Computed values

Crystal & Space group & Method & Calculated density [g cm⁻³] & Decomposition energy (negative if stable) [meV per atom] & Energy of cohesion [eV/atom] \\
\hline
Bi$_2$Ge$_2$S$_5$ & No. 62 & r²SCAN+rVV10 & 5.85 & 31 & 3.53 \\